Computed values

When interstitial manganese diffusion in bixbyite indium oxide (charge state +2, unpaired electrons: 5) is calculated with RPA+ on HSE06's orbitals (remark: this method missed its lab check), the migration energy for three-dimensional diffusion is 0.94 eV.

When the (100) surface of BaZnAsF (P4/nmm) (ending in BaZnAsF over BaZnAsF) is calculated with r²SCAN, the surface formation energy is 0.64 J/m2.

We ran r²SCAN on a (110) slab of sodium yttrium oxide (NaYO2) (C2/c) (terminated by Na over O) and found that its theoretical forbidden gap width at the crystal surface is 3.26 eV.

We ran r²SCAN on a (11-1) slab of RbSm(CO3)2 (C2/c) (terminated by SmCO3 over O) and found that its surface formation energy is 0.65 J/m2.

When the magnesium–silicon complex (Mg_{Al}–Si_{Al}) in alpha-alumina is calculated with r²SCAN (remark: some electrons of Mg_Al–Si_Al(-4) may be the host's own), the transition level (2−/4−) above Ev is 7.36 eV.

When a (010) slab of cobalt orthoborate kotoite (terminated by O over half a plane of B, 2 O and 3 Co, from the bulk band edges) is calculated with HSE06, the electron affinity is 4.35 eV.

We ran HSE06 on Cr migration by the interstitial mechanism in BN (P63/mmc) (hexagonal, charge +1, unpaired electrons: 5) and found that its migration energy in the (0 0 1) plane is 0.13 eV.

We ran HSE06 on the (110) surface of InGa2N3 (Cmc21) (ending in InGaN over N, from the bulk band edges) and found that its electron affinity is 3.81 eV.